Computed values

| Crystal | Case | Functional | Remark | Quadrupole coupling C_Q of ¹⁷O [MHz] |
|---|---|---|---|---|
| amorphous InGaZnO4 of low density (4.75 g/cm³) | O atom (bonded to 2 In and 1 Ga at 1.84 to 2.08 Å), defect-free, quenched sample 2 | LAK on r2SCAN geometries | such values missed their lab check; a learned potential made the glass | 4.24 |